Computed values

formula; symmetry; functional; remark; result
Pb2SnTeO4Br2; Amm2; rVV10; doubtful: it includes the strain energy of another functional's geometry; formation energy -1.34 eV per atom
Sn2Cu3Ni3; Pmmm; DFT-PBEsol; -; N(E) within ~0.4 eV of EF 0.522 states/eV per atom